With PET-MAD-S 1.6 (machine-learned potential), we obtain for In₄Ga₂P₃Sb₃ (Pmm2, orthorhombic) a lowest zone-center optical phonon frequency (negative if imaginary) of 33.20 cm⁻¹, a directionally averaged lattice thermal conductivity κL at 300 K of 9.417 W/mK and an isotopically pure lattice thermal conductivity κ_pure at 300 K, averaged over x, y and z of 9.485 W/mK.
Calculations on CuSnBi (F-43m) with GAM (remark: without LO-TO splitting) yield a top zone-centre optical mode of 117 cm⁻¹.